Simulation summary

1. HfSiO4 (space group I41/amd), Al on Si's site next to interstitial H, in its lowest form at each charge: HSE (remark: the supercell may bias an open shell's anisotropy; not checked against measurements) Fermi level above EV at which the stable charge state changes between +1 and 0, for a hydrostatic volume change of -1.5% 0.261 eV, Fermi level above EV at which the stable charge state changes between +1 and 0, for a hydrostatic volume change of +1.5% 0.282 eV, CTL (+1/0) referenced to the valence band edge, -2% in-plane biaxial strain on (001) 0.253 eV, CTL (+1/0) referenced to the valence band edge, +2% in-plane biaxial strain on (001) 0.281 eV, CTL (+1/0) from the valence band edge at -1% strain, [100] uniaxial loading, most favourable orientation 0.238 eV, CTL (+1/0) from the valence band edge at +1% strain, [100] uniaxial loading, most favourable orientation 0.246 eV
2. elementary step Hf(NH2)F3* → HfF3* + NH2* on HfN(100) with mixed Hf/N termination: rev-vdW-DF2 (remark: this method puts whole depositions too far uphill) reaction energy with each species adsorbed separately 0.93 eV
3. F-decorated O vacancy near the interface of amorphous ZrO₂ on amorphous Al₂O₃, in the amorphous Al₂O₃, 0.1 Å away from interface 1: TASK (remark: one site in one model; one charge is only metastable; the glass itself may hold the carrier; the defect moves or rebonds away from this site; includes a wider rearrangement of the stack; involves a charge at which the stack's own anions bond to each other; the same calculation in HSE06 missed its lab check) thermodynamic charge-state transition energy (+3/+1) measured from the valence band top of amorphous ZrO₂ -0.23 eV
4. a-SiCN:H with 21 at.% H (modeled as Si₄₆N₃₂C₂₆H₂₈), reaction Si-C + H2 → Si-H + H-C of one molecule with one Si-C bond, lowest of all such bonds tested: r2SCAN on r2SCAN+rVV10 geometries (remark: barely checked against measurements; the glass is a bond-switching model; this glass's gap and easiest reactions may be those of defects; probably about 0.2 eV too low, to judge by coupled cluster on molecules) transition-state energy relative to the gas-phase molecule and pristine glass 1.47 eV
5. reaction Si(CH3)(N(CH3)2)* → N(CH3)2* + SiCH3* on W(110): RPBE//rev-vdW-DF2 transition-state energy relative to the adsorbed reactant 0.77 eV
6. anatase TiO₂(001) hydroxylated to 4.7 terminal OH groups/nm², C atom (bonded to 2 H, C and P) of intact adsorbed BuPO3H2, coverage = 0.78/nm2: r2SCAN on r2SCAN+rVV10 geometries (remark: the real surface's full reconstruction is left out) ground-state q_Bader(C) -0.66 e, net Bader charge of the core-ionized carbon atom, core-hole charge included -1.41 e, increase in the adsorbate's Bader electron population with the core hole (an overestimate of the charge transfer) 0.14
7. Ta₄N₃ (space group #139), Sn interstitial (Snᵢ), vacancy-ordered B1 superstructure: optB86b-vdW on r2SCAN geometries (remark: not checked against measurements) E_sol(Sn) vs. bulk Sn 8.22 eV
8. molybdenum mononitride (MoN) (space group #62), Cr dissolved, chemical potentials bounded by the elemental phases or spontaneous vacancy formation, competing compounds not considered: optB86b-vdW on r2SCAN geometries (remark: not checked against measurements; the perfect host can distort, which makes this less sure; this route is in doubt) equilibrium interstitial diffusion activation energy Q in the Mo-rich limit, measured from its lowest-energy site 7.74 eV, equilibrium interstitial diffusion activation energy Q in the N-rich limit, measured from its lowest-energy site 8.81 eV
9. aluminium nitride (AlN), O interstitial (Oᵢ), total spin moment of 0 μB in the 0 charge state and 1 μB in the -1 charge state: r²SCAN (remark: one charge is never the lowest (negative U)) total mass-weighted distortion ΔQ (0/-1) 4.52 amu^½ Å, largest atomic displacement between the 0 and -1 charge states 0.83 Å
10. oxidative addition reaction Ru(C₆H₆) + HBr → RuH(C₆H₆)Br in the gas phase: collision theory for hard spheres 5 Å across (remark: not checked against measurements; no saddle was found, and the real rate may be far lower; needs a change of spin, so may be far slower; may be far slower at low pressure) upper limit on log10 of the high-pressure limiting rate coefficient in cm³ molecule⁻¹ s⁻¹ for the triplet channel at 100 °C -9.5, upper limit on log10 of the high-pressure limiting rate coefficient in cm³ molecule⁻¹ s⁻¹ for the triplet channel at 200 °C -9.5, upper limit on log10 of the high-pressure limiting rate coefficient in cm³ molecule⁻¹ s⁻¹ for the triplet channel at 300 °C -9.4, upper limit on log10 of the high-pressure limiting rate coefficient in cm³ molecule⁻¹ s⁻¹ for the triplet channel at 400 °C -9.4
11. amorphous In-Ga-Zn oxide (In:Ga:Zn = 1:4:1), In atom (neighbours O at 2.03, 2.09, 2.14, 2.24 and 2.46 Å; nearest metal Ga at 3.19 Å; 2.17 Å from the defect) at an O vacancy with one H 2.3 Å away (charge 0; as H on metal; the missing O was bonded to 1 In and 2 Ga; the metals nearest to the vacant site are Ga at 1.7 Å, Ga at 2.0 Å, In at 2.2 Å, Zn at 3.1 Å and Ga at 3.2 Å): r²SCAN (remark: not checked against measurements; a learned potential made the glass; this method's Ga and In couplings were 30 to 70% too small in two measured radicals; the isotropic part lacks core polarization; this form is never the stable one in HSE06) Fermi contact term for ¹¹⁵In 215 MHz, ¹¹⁵In HFCC (smallest-magnitude principal component) 207 MHz, principal value of A(¹¹⁵In) with the second-largest magnitude 208 MHz, principal hyperfine parameter Aii of ¹¹⁵In (largest in magnitude) 230 MHz
12. gaseous toluene: G0W0@ωB97X-D3(BJ)//ωB97X-D3(BJ) vertical ionization energy from occupied level 7 (counted from the HOMO, degenerate levels as one) 14.4 eV, vertical ionization energy from occupied level 8 (counted from the HOMO, degenerate levels as one) 14.5 eV, vertical ionization energy from occupied level 9 (counted from the HOMO, degenerate levels as one) 15.5 eV, vertical ionization energy from occupied level 10 (counted from the HOMO, degenerate levels as one) 17.1 eV, vertical ionization energy from occupied level 11 (counted from the HOMO, degenerate levels as one) 19.1 eV, vertical ionization energy from occupied level 12 (counted from the HOMO, degenerate levels as one) 19.7 eV
13. Pt(CH₂CHCH₂)₂ + HBr → Pt(CH₂CHCH₂)Br + CH₃CHCH₂ protolysis transition state in the gas phase, S = 0 pathway: ωB97X-D3(BJ) r_H–C (forming bond) 1.42 Å, Mayer bond index for the forming H-C bond 0.40
14. thermal ALD of Ni2Al3 on Al-terminated Ni2Al3(10-11) from Ni(tmeda)Cl2, then AlH3(N(CH3)3), doses: 10 Pa for 2 s then 100 Pa for 10 s, with 5 s purges, tmeda: tetramethylethylenediamine: a mean-field microkinetic model on rev-vdW-DF2 (worse than guessing on published processes) (remark: this model missed its lab check; the precursor already loosens a ligand as it lands; the model has no sink for the precursor's carbon, so any that stays limits growth; some by-products' volatility is assumed; by-products leave only because the model's crowding weakens their binding; the cycles deposit an excess of the co-reactant's metal, off the film's composition; the amount may depend on the film's assumed reach; the co-reactant alone keeps depositing its own metal) net Al deposition per ALD cycle at 200 °C 1.3e+06 atoms/nm², net Ni deposition per ALD cycle at 200 °C 26 atoms/nm²
15. theta-aluminum(III) oxide, H-H pair (Hᵢ–Hᵢ), charge +1, spin 1/2, about C1 symmetry, nucleus: H with 1 O at 0.97 Å, part of the defect, 2.94 Å from the atom with the most spin: r2SCAN on HSE06 geometries (remark: this charge is never the stable one) isotropic hyperfine constant a of the ¹H nucleus 0.10 MHz, ¹H dipolar hyperfine coupling T (A∥ = a_iso + 2T) 2.17 MHz, Voronoi spin population of the atom -0.001 electrons
16. elemental silicon (Si), N-Ge pair (N_Si–Ge_Si), total spin moment of 1 μB in the 0 charge state and 0 μB in the -1 charge state: HISS (remark: such values missed their lab check) photoluminescence linewidth at 0 K for recombination of a valence-band hole with the defect in charge state -1 0.19 eV